At the r2SCAN ΔSCF level, an O atom (of a hydroxyl; neighbours Zn at 1.91 Å (which has 3 O), Ga at 1.95 Å (4 O); H at 0.972 Å; 0.97 Å from the defect) at interstitial H (charge +1; as a hydroxyl; nearest metals Zn at 2.4 Å, Ga at 2.5 Å, Zn at 2.7 Å, Zn at 3.3 Å and Zn at 3.3 Å) in reduced-density amorphous InGaZnO4 (ρ = 4.75 g cm⁻³) (remark: a learned potential made the glass; includes a lasting rearrangement of the glass; without the cell's charged background, about 0.2 eV higher per unit of positive charge) shows a core-level O 1s binding-energy shift (relative to its element's mean in the defect-free film) of 2.15 eV.